{"compound": "Ba5Nb4O15(0001) on a BaMg2Sb2(0001) substrate", "method": "r2SCAN+rVV10", "work per unit area to separate the interface into two free surfaces [J/m2]": 0.680, "shortest distance across the interface [Å]": 2.08, "interface dipole [eV]": -2.54}
{"compound": "Ni(111) in contact with Zr-ended SrZrO3(101)", "method": "r2SCAN+rVV10", "remark": "this method failed a lab check: a work of adhesion's change between two substrates", "reversible work per unit area to separate the interface into two free surfaces [J/m2]": 1.54, "work of adhesion (capped at twice the metal surface energy) [J/m2]": 1.54, "wetting angle [deg]": 112}